## orthorhombic Ta$_3$NiB$_3$ [Cmcm, No. 63]
r²SCAN results
mean Bader atomic volume of tantalum: 12.6 Å³
mean Bader atomic volume of nickel: 11.2 Å³
mean Bader atomic volume of boron: 9.5 Å³

## FeIr2Ge4 [C2/m]
r²SCAN results
mean Bader atomic volume of iron: 11.7 Å³
mean Bader atomic volume of iridium: 19.9 Å³
mean Bader atomic volume of germanium: 16.8 Å³

## Sc5Co2Pd [I4/mcm]
r²SCAN results
mean Bader atomic volume of scandium: 13.0 Å³
mean Bader atomic volume of cobalt: 24.1 Å³
mean Bader atomic volume of palladium: 37.1 Å³

## La2Pd4AgAl3 [P-4m2]
r²SCAN results
mean Bader atomic volume of lanthanum: 22.2 Å³
mean Bader atomic volume of palladium: 26.1 Å³
mean Bader atomic volume of silver: 20.3 Å³
mean Bader atomic volume of aluminum: 10.5 Å³